Simulation summary

Formula & Case & Functional & Remark & lg of the substrate-to-substrate uptake rate ratio, Cu(111) divided by Si3N4, T = 150 °C & lg of the substrate-to-substrate uptake rate ratio, Cu(111) divided by Si3N4, T = 250 °C & lg of the substrate-to-substrate uptake rate ratio, Cu(111) divided by Si3N4, T = 350 °C \\
\hline
clean Cu(111) vs. a-Si3N4, σ(NH2) = 4.3 nm⁻², σ(NH) = 4.3 nm⁻² & initial uptake of bis(acetylacetonato)dioxomolybdenum with no inhibitor, partial pressure of the precursor: 10 Pa & transition-state theory on optB88-vdW//r²SCAN+rVV10 (no better than guessing on published processes) & r2SCAN+rVV10 missed its lab check on sticking probabilities; first steps on ideal surfaces, not a film's selectivity; one patch of a glass that a learned potential made; the slab has a lower form; this approach missed its lab check on selectivity; uptake on Cu(111) may be too high; uptake on Si3N4 may be too low & -0.3 & -0.9 & -0.9 \\